First-principles data

rev-vdW-DF2//r²SCAN+rVV10 run on clean α-Al₂O₃(0001) surface, reaction Al(SCH3)3* + 3 H* (on O) → Al vacancy holding 3 H + Al(SCH3)3(g) at a top Al atom (originally bonded to 3 O), 1.37 nm² cell (remark: not checked against measurements) finished: desorption energy of the etching product = 6.15 eV
HSE06-D3(BJ)//r²SCAN+rVV10 run on HfF₄(100) with a single extra HfF₄ formula unit, reaction Hf(HCOO)4* → Hf(HCOO)4(g) at the added Hf atom (originally bonded to 6 F), 1.52 nm² cell (remark: not checked against measurements) finished: desorption energy of the etching product = 3.32 eV
ωB97M-V//r²SCAN+rVV10 run on (101̄4) MnCl₂, reaction Mn(NMe2)2* → Mn vacancy + Mn(NMe2)2(g) at a top Mn atom (originally bonded to 5 Cl), 1.58 nm² cell (remark: not checked against measurements) finished: desorption energy of the etching product = 3.82 eV
ωB97M-V//r²SCAN+rVV10 run on α-AlF₃(011̄2) + 1 AlF₃, reaction Al(tfac)3* → Al(tfac)3(g) (tfac = trifluoroacetylacetonate) at the added Al atom (originally bonded to 5 F), 1.92 nm² cell (remark: not checked against measurements; a state may be metastable) finished: desorption energy of the etching product = 3.81 eV
RPBE//r²SCAN+rVV10 run on NiCl₂(101̄4) with a single extra NiCl₂ formula unit, reaction Ni(C2H5)2* → Ni(C2H5)2(g) at the added Ni atom (originally bonded to 4 Cl), 1.44 nm² cell (remark: not checked against measurements) finished: desorption energy of the etching product = 0.60 eV
HSE06-D3(BJ)//r²SCAN+rVV10 run on surface-fluorinated rutile-type SnO₂(110) with an areal F density of 9.3 nm⁻², reaction Sn(CO)* + 4 F* → Sn vacancy + SnF4(CO)(g) at a top Sn atom (originally bonded to 5 O and 1 F), 1.29 nm² cell (remark: not checked against measurements; a state may be metastable; sensitive to the slab's thickness) finished: desorption energy of the etching product = 4.15 eV
HSE06-D3(BJ)//r²SCAN+rVV10 run on (110) CuCl, reaction Cu* + Cl* → Cu vacancy + CuCl(g) at a top Cu atom (originally bonded to 3 Cl), 1.60 nm² cell (remark: not checked against measurements; the whole slab distorted, so it may not be the real surface) finished: desorption energy of the etching product = 2.96 eV
ωB97M-V//r²SCAN+rVV10 run on (110) MgF₂, reaction Mg(en)* + 2 F* → Mg vacancy + MgF2(en)(g) (en = ethylenediamine) at a top Mg atom (originally bonded to 5 F), 1.58 nm² cell (remark: not checked against measurements) finished: desorption energy of the etching product = 6.50 eV
r²SCAN+rVV10 run on surface-fluorinated monoclinic ZrO₂(1̄11) (F coverage: 18.0 atoms/nm²), reaction ZrH2* + 2 F* → Zr vacancy + ZrH2F2(g) at a top Zr atom (originally bonded to 6 F; already out on the surface, 6.4 Å from its lattice site), in a rebuilt form of the surface, 1.33 nm² cell (remark: not checked against measurements; includes a rearrangement of the surface; the surface has many rebuilt forms, and lower ones may exist; the surface is metastable, as it has a lower form) finished: desorption energy of the etching product = 3.19 eV
HSE06-D3(BJ)//r²SCAN+rVV10 run on amorphous HfOF2, reaction Hf(HCOO)* + 3 F* → Hf vacancy + HfF3(HCOO)(g) at a top Hf atom (originally bonded to 6 F), 1.39 nm² cell (remark: not checked against measurements; one site of one small amorphous model) finished: desorption energy of the etching product = 3.07 eV
HSE06-D3(BJ)//r²SCAN+rVV10 run on bare (100) facet of CaO, reaction Ca(tfac)2* + 2 H* (on O) → Ca vacancy holding 2 H + Ca(tfac)2(g) (tfac = trifluoroacetylacetonate) at a top Ca atom (originally bonded to 5 O), 1.37 nm² cell (remark: not checked against measurements) finished: desorption energy of the etching product = 4.77 eV
RPBE//r²SCAN+rVV10 run on (011̄2) InF₃, reaction In(SCH3)2* + F* → In vacancy + InF(SCH3)2(g) at a top In atom (originally bonded to 6 F), 1.17 nm² cell (remark: not checked against measurements) finished: desorption energy of the etching product = 2.29 eV
rev-vdW-DF2//r²SCAN+rVV10 run on (001) SnF₄, reaction SnI2* + 2 F* → Sn vacancy + SnF2I2(g) at a top Sn atom (originally bonded to 6 F), 1.65 nm² cell (remark: not checked against measurements; a state may be metastable) finished: desorption energy of the etching product = 2.07 eV
HSE06-D3(BJ)//r²SCAN+rVV10 run on (111) CdF₂, reaction Cd(acac)2* → Cd vacancy + Cd(acac)2(g) at a top Cd atom (originally bonded to 7 F), 1.50 nm² cell (remark: not checked against measurements) finished: desorption energy of the etching product = 3.40 eV
ωB97M-V//r²SCAN+rVV10 run on fluorinated anatase TiO₂(101) at 10.3 F/nm², reaction Ti(NMe2)4* → Ti vacancy + Ti(NMe2)4(g) at a top Ti atom (originally bonded to 4 O and 2 F), 1.16 nm² cell (remark: not checked against measurements; a state may be metastable) finished: desorption energy of the etching product = 2.51 eV
ωB97M-V//r²SCAN+rVV10 run on 5-coordinated surface site of ScF₃ (100), reaction Sc(en)* + 3 F* → Sc vacancy + ScF3(en)(g) (en = ethylenediamine) at a top Sc atom (originally bonded to 5 F), 1.62 nm² cell (remark: not checked against measurements; includes a rearrangement of the surface; the vacancy's form may be peculiar to r2SCAN+rVV10) finished: desorption energy of the etching product = 5.84 eV
rev-vdW-DF2//r²SCAN+rVV10 run on (111) surface of nickel with one adatom, reaction Ni(HCOO)* → Ni(HCOO)(g) at the added Ni atom (originally bonded to 3 Ni), 1.30 nm² cell (remark: not checked against measurements) finished: desorption energy of the etching product = 3.50 eV
HSE06-D3(BJ)//r²SCAN+rVV10 run on YF3(010), reaction YI2* + F* → Y vacancy + YFI2(g) at a top Y atom (originally bonded to 8 F), 1.66 nm² cell (remark: not checked against measurements) finished: desorption energy of the etching product = 6.02 eV
rev-vdW-DF2//r²SCAN+rVV10 run on (111) crystal plane of beta-phase PbF₂, as a surface, reaction Pb(C2H5)* + F* → Pb vacancy + PbF(C2H5)(g) at a top Pb atom (originally bonded to 7 F), 1.35 nm² cell (remark: not checked against measurements; may include a rearrangement of the surface; the vacancy's form may be peculiar to r2SCAN+rVV10) finished: desorption energy of the etching product = 1.86 eV
RPBE//r²SCAN+rVV10 run on β-ZrF₄(100) with one extra ZrF₄ unit, reaction Zr(en)* + 4 F* → ZrF4(en)(g) (en = ethylenediamine) at the added Zr atom (originally bonded to 6 F), 1.54 nm² cell (remark: not checked against measurements) finished: desorption energy of the etching product = 0.28 eV
r²SCAN+rVV10 run on (101̄0) LaCl₃, reaction La(OCH3)3* → La vacancy + La(OCH3)3(g) at a top La atom (originally bonded to 8 Cl), 1.96 nm² cell (remark: not checked against measurements; a state may be metastable) finished: desorption energy of the etching product = 5.12 eV
HSE06-D3(BJ)//r²SCAN+rVV10 run on (111) BaF₂, reaction BaI2* → Ba vacancy + BaI2(g) at a top Ba atom (originally bonded to 7 F), 1.48 nm² cell (remark: not checked against measurements; a state may be metastable) finished: desorption energy of the etching product = 6.07 eV
rev-vdW-DF2//r²SCAN+rVV10 run on CoCl₂(101̄4) with a single extra CoCl₂ formula unit, reaction CoI2* → CoI2(g) at the added Co atom (originally bonded to 4 Cl), 1.49 nm² cell (remark: not checked against measurements; its electronic state is in doubt) finished: desorption energy of the etching product = 1.58 eV
RPBE//r²SCAN+rVV10 run on amorphous SiO₂ presenting 1.4 free OH per nm², reaction Si(HCOO)4* + 4 H* (on O) → Si vacancy holding 4 H + Si(HCOO)4(g) at a top Si atom (originally bonded to 4 O), 1.45 nm² cell (remark: not checked against measurements; a state may be metastable; another Si also takes a fifth neighbour, which the equation doesn't show; one patch of a glass that a learned potential made; the site is in a strained three-membered ring; the surface is metastable, as it has a lower form) finished: desorption energy of the etching product = -0.24 eV
HSE06-D3(BJ)//r²SCAN+rVV10 run on fluorinated β-Ga₂O₃ (010) surface with an F coverage of 11.6 nm⁻², reaction Ga(NH2)* + 2 F* → Ga vacancy + GaF2(NH2)(g) at a top Ga atom (originally bonded to 3 F and 2 O), 1.37 nm² cell (remark: not checked against measurements; the surface is metastable, as it has a lower form) finished: desorption energy of the etching product = 5.14 eV
HSE06-D3(BJ)//r²SCAN+rVV10 run on 5-coordinated surface site of GaF₃ (011̄2), reaction Ga(Me2amd)3* → Ga vacancy + Ga(Me2amd)3(g) (Me2amd = N,N'-dimethylacetamidinate) at a top Ga atom (originally bonded to 5 F), 2.01 nm² cell (remark: not checked against measurements; a state may be metastable) finished: desorption energy of the etching product = 3.84 eV
rev-vdW-DF2//r²SCAN+rVV10 run on bare Cu2O(111), reaction CuCl(NH3)2* + H* (on O) → Cu vacancy holding 1 H + CuCl(NH3)2(g) at a top Cu atom (originally bonded to 1 O), 1.24 nm² cell (remark: not checked against measurements; a state may be metastable; another spin state is close in energy; its electronic state is in doubt) finished: desorption energy of the etching product = 2.75 eV
RPBE//r²SCAN+rVV10 run on (101̄4) MgCl₂, reaction Mg(dmae)2* → Mg vacancy + Mg(dmae)2(g) (dmae = 2-dimethylaminoethoxide) at a top Mg atom (originally bonded to 5 Cl), 1.56 nm² cell (remark: not checked against measurements) finished: desorption energy of the etching product = 2.32 eV
ωB97M-V//r²SCAN+rVV10 run on (110) NiF₂, reaction Ni(NH3)2* + 2 F* → Ni vacancy + NiF2(NH3)2(g) at a top Ni atom (originally bonded to 5 F), 1.20 nm² cell (remark: not checked against measurements; a structure isn't fully relaxed; another spin state is close in energy) finished: desorption energy of the etching product = 5.23 eV
HSE06-D3(BJ)//r²SCAN+rVV10 run on chlorine-terminated m-HfO₂(1̄11) with a Cl surface density of 9.2 nm⁻², reaction Hf(dmae)3* + Cl* → Hf vacancy + HfCl(dmae)3(g) (dmae = 2-dimethylaminoethoxide) at a top Hf atom (originally bonded to 4 O and 3 Cl), 1.31 nm² cell (remark: not checked against measurements; includes the strain of a crowded layer; may include a rearrangement of the surface) finished: desorption energy of the etching product = 2.77 eV
ωB97M-V//r²SCAN+rVV10 run on (110) ZnF₂, reaction Zn(N2H4)* + 2 F* → Zn vacancy + ZnF2(N2H4)(g) at a top Zn atom (originally bonded to 5 F), 1.65 nm² cell (remark: not checked against measurements) finished: desorption energy of the etching product = 5.06 eV
rev-vdW-DF2//r²SCAN+rVV10 run on clean α-Fe₂O₃(011̄2) surface, reaction Fe(hfac)3* + 3 H* (on O) → Fe vacancy holding 3 H + Fe(hfac)3(g) at a top Fe atom (originally bonded to 5 O), 1.35 nm² cell (remark: not checked against measurements; a state may be metastable; another spin state is close in energy; crowded by its periodic images) finished: desorption energy of the etching product = 2.42 eV